| Crystal | Space group | Functional | Result |
|---|---|---|---|
| Ca4TeSBr2 | P2/m, #10 | LDA (VWN) | electronic density of states near the Fermi level (within about 0.4 eV) 0.500 states/eV per atom |
| RbCsHgTe | F-43m, #216 | DFT-LDA | calculated electronic band gap 1.8 eV |